Simulation summary

According to r²SCAN, an In atom (with a share of the trapped electrons; neighbours O at 2.05, 2.22, 2.31, 2.32 and 2.47 Å; nearest metal In at 2.84 Å; 2.14 Å from the defect) at an O vacancy (charge 0; the missing O was bonded to 3 In and 1 Zn; nearest metals In at 1.3 Å, In at 2.1 Å, Zn at 2.2 Å, In at 2.9 Å and Ga at 3.0 Å) in a-InGaZnO4 (remark: not checked against measurements; a learned potential made the glass; with the core hole its sign may differ) has an initial-state In 1s binding-energy shift (relative to its element's mean in the defect-free film) of 0.36 eV and an initial-state In 1s binding-energy shift (relative to the same atom without the defect) of 0.45 eV.
At the r²SCAN level, an In atom (bonded to 5 O; 3.75 Å from the defect) at an O vacancy (charge +2; the missing O was bonded to 1 In and 3 Zn; nearest metals Zn at 2.2 Å, Zn at 2.6 Å, In at 2.7 Å, Zn at 2.7 Å and Zn at 3.3 Å) in a-InGaZnO (In:Ga:Zn = 3:1:1) (remark: not checked against measurements; a learned potential made the glass; without the cell's charged background, about 0.2 eV higher per unit of positive charge; with the core hole its sign may differ) shows an initial-state In 1s binding-energy shift (relative to its element's mean in the defect-free film) of 0.06 eV and an initial-state In 1s binding-energy shift (relative to the same atom without the defect) of -0.11 eV.